Calculated properties

Calculations on a neutral Ga monovacancy ($\mathrm{V_{Ga}}$) (next to 3 N) in Ga$_3$AlN$_3$As [P3m1] (32-atom cell) with GGA-PBEsol yield a density of states within about 0.4 eV of the Fermi level of 0.147 states/eV per atom.
Calculations on Si-site Ge ($\mathrm{Ge_{Si}}$) in Ag$_2$SiTeO$_6$ [R3] (1 in 4) with PET-OMat-S (machine-learned potential) yield a substitution energy of 2.7 eV.
Calculations on a sheet of MnSb2F12 [P-1] (2 layers) with r2SCAN+rVV10 yield a magnetic moment of 0.3 μB/atom.
With PBEsol+D3(BJ), we obtain for a (11$\bar{2}$0)-oriented ordered MgS$_{0.5}$Se$_{0.5}$ surface [R3m] (10.3 Å film) an electron affinity of 3.3 eV.
Calculations on a (010)-oriented AuCuSb surface [Pmm2] (14.7 Å film) with r²SCAN yield a work function of 4.7 eV.
Calculations on a (0001)-oriented hcp Rh surface [P6$_3$/mmc] (6.5 Å film) with LDA yield a density of states within about 0.2 eV of the Fermi level of 2.004 states/eV per atom.
Calculations on a sheet of ZrPI with r2SCAN+rVV10 (remark: doubtful) yield an electron affinity of 4.8 eV.
With GGA-PBEsol, we obtain for a (11$\bar{2}$0)-oriented LaNi$_2$Si surface [R$\bar{3}$m] (8.0 Å film) a surface energy of 1.6 J/m2.